Simulation summary

Crystal & Symmetry & System & Method & Remark & Result & expt. \\
\hline
LaNiCu₂ & P1̄, No. 2 & - & HSEsol & - & calculated Eg 0.00 eV & - \\
ordered BiSbS₁.₅Te₁.₅ & P2/m, No. 10 & 2D form, thickness of 2 layers & HISS & - & electron affinity 4.83 eV & - \\
Ti₆In₂N & P3̄m1, No. 164 & (101̄0) slab, 5.1 Å slab & LDA & doubtful: it includes the strain energy of another functional's geometry & surface energy per unit area 1.88 J/m^2 & - \\
BaNd₂CoO₅ & Immm, No. 71 & (100) slab, 3.7 Å slab & r2SCAN & - & highest spin magnetic moment among all atomic sites 2.871 μ_B & - \\
In3Al3PAs5 & Pm & - & HSE06 & - & calculated widest band gap in the vicinity of the Fermi level 1.439 eV; calculated energy separation between the highest filled and lowest empty states 1.439 eV & - \\
KLi₂SbSe₄ & I4̄2m, No. 121 & Bi(Se), 1/16 substitution & LDA & doubtful & net spin magnetisation per cell 0.197 μ_B; highest spin magnetic moment among all atomic sites 0.036 μ_B & - \\
Y₂PtIn & P4/mmm, No. 123 & - & PBEsol & - & volume 23.1 A^3/atom & - \\
TiV₂ & P6₃/mmc, No. 194 & (101̄0) slab, 4.3 Å slab & r2SCAN+D3(BJ) & - & surface energy per unit area 2.64 J/m^2 & - \\
Ba4Mg3Ag & P4/mmm & (110) surface, 14.8 Å film & PBEsol & - & electron work function 2.58 eV & - \\
CdCl2 & - & sheet & WC & - & valence band maximum below the vacuum level 8.05 eV & - \\
HfNbN₂ & Pbcm, No. 57 & Nb(Hf)⁰, periodic cell with 32 atoms & BEEF-vdW & - & D(E) averaged from about 0.4 eV below to about 0.4 eV above EF 0.320 states/eV per atom & - \\
ordered Cd₀.₂₅Zn₀.₇₅Se & Pmm2, No. 25 & V(Zn)⁰ (site 1 of 2), periodic cell with 32 atoms & r2SCAN & doubtful: the moment doesn't fit the electron count, so bands are partly filled on this k-mesh & net spin magnetisation per cell 0.889 μ_B; highest spin magnetic moment among all atomic sites 0.171 μ_B & - \\
AlNb2C & Cm & - & PBEsol & doubtful: it relaxed to a cell whose proportions differ from the given one's by over 8% & volume 14.3 A^3/atom & - \\
Y₅Ge₃O & P6₃/mcm, No. 193 & S(O), 1/4 substitution & r2SCAN & - & D(E) averaged from about 0.4 eV below to about 0.4 eV above EF 0.409 states/eV per atom & - \\
Au₄CuInSn₆ & P1, No. 1 & V(Sn)⁰ (next to 3 Au and 1 Cu), periodic cell with 24 atoms & r2SCAN+SOC & - & D(E) averaged from about 0.4 eV below to about 0.4 eV above EF 0.396 states/eV per atom & - \\
SrMg2InGe & I4mm & neutral Sr vacancy, 25-atom cell, from the pure elements & TM & doubtful: it includes the strain energy of another functional's geometry & E_f 3.10 eV & - \\
Hf₂Ti₄In₂C & I4/mmm, No. 139 & (101) slab, 19.6 Å slab & HSE06 & - & electron work function 4.33 eV & - \\
TiPd4Al3 & R-3m & (11-20) surface, 6.5 Å film & r2SCAN & - & surface energy per unit area 1.41 J/m^2 & - \\
Chevrel-phase Mo₃Se₄ & - & W(Mo), 1/12 substitution & SevenNet-0 (machine-learned potential) & - & substitution energy 0.43 eV & - \\
mercury selenide & Pmmn, No. 59 & - & r2SCAN & doubtful: it includes the strain energy of another functional's geometry & formation energy from the elements -0.17 eV atom⁻¹ & HgSe (sphalerite, F-43m): formation enthalpy = -58.6 kJ/mol \\
InSnSb & R3m & (11-20) surface, 4.2 Å film & HSE06 & doubtful: it includes the strain energy of another functional's geometry & surface energy per unit area 0.36 J/m^2 & - \\
Hf₂ZrPd₉ & P4/mmm, No. 123 & V(Pd)⁰ (site 2 of 4), periodic cell with 24 atoms & r2SCAN & - & mean radial displacement of the defect's first coordination shell (positive outward) -0.026 Å; largest host-atom relaxation distance 0.057 Å & - \\
BaMnP₂S₈ & P3̄, No. 147 & - & N12 & doubtful: it includes the strain energy of another functional's geometry & formation energy from the elements -0.53 eV atom⁻¹ & - \\
NiCu₂Al₂ & - & (0001) thin film, ca. 10 Å thick, in the ordered crystal's own setting, outermost Al sites occupied by Mn & r2SCAN & - & net magnetization 1.77 Bohr magnetons per atom & - \\